| formula | symmetry | system | theory | remark | result |
|---|---|---|---|---|---|
| Cu7Ag | Pmmm | - | r²SCAN | - | bulk modulus B0 150 GPa |
| NaCl-type thulium monophosphide | - | (100) slab | r²SCAN | - | electron work function 4.16 eV |
| In2AlP3 | I-4m2 | - | r2SCANh | - | computed energy gap 2.30 eV |
| ordered Ga0.25Al0.75N | #6 | - | an independent-particle absorption spectrum (r2SCAN, shifted to HSE06's gap) | - | computed absorption onset offset E_onset − Eg 0.03 eV; optical anisotropy Δn (589 nm) 0.037; refractive index at 589 nm 2.08 |
| Bi3SbTe6 | #11 | - | HSE06 | - | computed energy gap 0.93 eV |
| Y2GeS | I41/amd | - | r²SCAN | - | net magnetic moment μ 0.00 Bohr magnetons per atom |
| AlZnAsSe | #31 | - | HSE06 | - | computed minimum vertical gap between the valence and conduction bands 2.42 eV; crystal density 4.44 g cm⁻³; E_hull (compound itself excluded from the hull) 5 meV/atom |
| Al2NiGd | #63 | - | r²SCAN | - | maximum magnetic moment on an individual atom 7.10 μB; saturation magnetization 1.19 T; absolute spin polarisation at the Fermi level 40 %; FM stabilisation energy against the most favourable competing order 5 meV per magnetic atom |
| Cs2N2F | #12 | (20-1) slab | r²SCAN | may be polar | surface energy σ 0.21 J m-2 |
| double perovskite MgLa2GeO6 | - | - | HSE06 | - | cell volume per atom 11.7 Å^3/atom |
| PdLa2BaO5 | #127 | - | r²SCAN | - | maximum directional lattice thermal conductivity at 300 K from the Boltzmann transport equation with r2SCAN 2.59 W/m-K |
| WSrN3 | #14 | (100) slab | r2SCAN+rVV10 | - | surface energy σ 0.68 J m-2 |
| β-YDS | #12 | (20-1) slab | r²SCAN | - | surface energy σ 1.24 J m-2 |
| AlV4C3 MAX phase | - | - | G0W0@r2SCAN | - | excited-electron lifetime at 2 eV from one-shot GW 3.3 fs; hot-electron inelastic mean free path at 2 eV calculated with G0W0 0.6 nm; hot-electron inelastic mean free path at 5 eV calculated with G0W0 0.4 nm; G0W0 quasiparticle lifetime of holes 2 eV below the Fermi level 8.0 fs; inelastic scattering length of holes at 2 eV in the G0W0 approximation 2.4 nm |
| La2Sr2O5 | #12 | - | r²SCAN | - | shear modulus 35 GPa; E 92 GPa |
| Ti3GeO8 | #21 | - | HSE06 | - | computed minimum vertical gap between the valence and conduction bands 4.07 eV; crystal density 4.29 g cm⁻³; E_hull (compound itself excluded from the hull) 27 meV/atom |
| Bi4As3Se | #6 | - | the Boltzmann equation for a metal (on r2SCAN's electron-phonon coupling, with PBEsol's spin-orbit correction) | - | electron MFP at 300 K (r²SCAN, incl. SOC correction if any) 2.6 nm; phonon-limited electrical resistivity at 300 K (r2SCAN, including any spin-orbit correction) 117.34 μΩ-cm; r2SCAN resistivity of a square wire of width 8 nm at 300 K, including any spin-orbit correction 102.3 μΩ-cm; electron transport relaxation time τtr at 300 K (Drude model, r2SCAN, incl. any SOC correction) 3.2 fs; resistivity anisotropy ρ_max/ρ_min 1.81; ρph(300 K) along the most conductive axis 83.95 μΩ-cm |
| NaAlPH | P3m1 | - | r2SCAN+rVV10 | - | shear modulus 29 GPa; E 71 GPa |
| Ba2TiOF6 | C2/m | (31-1) surface | r2SCAN+U+rVV10 | - | surface energy σ 0.49 J m-2 |
| ScTe2 | #12 | - | r²SCAN | without scattering by electrons | phononic thermal conductivity κph parallel to the crystallographic a axis at 300 K from the BTE at the r2SCAN level 2.06 W/m-K; lattice thermal conductivity along the b axis at 300 K (BTE, r2SCAN) 5.84 W/m-K; c-axis κ_lat at 300 K from first-principles Boltzmann transport (r²SCAN) 4.93 W/m-K; κL (avg., isotopically pure, 300 K, r2SCAN-BTE) 4.38 W/m-K; maximum directional lattice thermal conductivity at 300 K from the Boltzmann transport equation with r2SCAN 5.84 W/m-K |
| Pt8Pd | #139 | - | r2SCAN, from the optical spectrum | - | free-carrier plasma frequency ωp 7.68 eV |
| yttrium oxide sulfide | #164 | temperature: 300 | Boltzmann equation in PET-MAD, on a structure that the potential relaxed and DFT didn't | - | κC/(κP + κC) at 300 K (phonon BTE, ML potential) 0.92 %; MLIP-BTE ratio of four-phonon to total scattering for heat-conducting modes at T = 300 K 3.9 %; Λ at κ_cum/κL = 0.5 (MLP-based phonon BTE, 300 K) 42.7 nm; lattice thermal conductivity along the a axis at 300 K from the Boltzmann transport equation with a machine learning interatomic potential 15.45 W/m-K; MLIP-BTE κl ∥ b at 300 K 15.45 W/m-K; lattice thermal conductivity along the c axis at 300 K (BTE, MLIP) 10.95 W/m-K |
| Th4C3 | R-3m | - | r2SCAN+rVV10, harmonic | - | r2SCAN minimum phonon frequency ω_min over cell-doubling modes (< 0 if imaginary) -5 cm⁻¹; r2SCAN wavenumber of the highest optical mode at Γ excluding the non-analytical term 447 cm⁻¹; frequency of the lowest-lying optic mode at the Brillouin-zone centre (r²SCAN, imaginary taken as negative) 40 cm⁻¹; highest phonon frequency calculated with r2SCAN 447 cm⁻¹ |
| zirconium sulfocarbide MAX phase | - | - | r²SCAN | - | ΔEf -1.55 eV per atom |